{"formula": "CdSb-type zinc monoarsenide(001)", "case": "t_film = 11.5 Å", "xc": "rev-vdW-DF2", "ionization energy [eV]": 4.87}
{"formula": "TaTiC₂", "sg": "P4/mmm", "xc": "r2SCAN+rVV10", "near-Fermi-level density of states (DOS, window half-width ≈ 0.4 eV) [states/eV per atom]": 0.284}